DFT (PBEsol) predicts that Al$_2$LaB in P6$_2$22, #180 (+2% uniaxial strain along [11-20], other dimensions held) has a calculated bandgap of 0.00 eV.